crystal  system  functional  remark  E(TS) w.r.t. isolated passivated site (q = 0) + gas-phase NH3 [eV]
interface between SiO2 and Si(001)  Si dangling bond (backed by three Si, a model of the Pb1 centre) near the interface, 0.6 Å into the Si from interface 2, total charge 0, reaction: Si-H + NH3 → Si-NH2 + H2  HISS  one path at one site in one model; an end point may not be fully relaxed; more than one step, with one saddle converged; not checked against measurements  2.07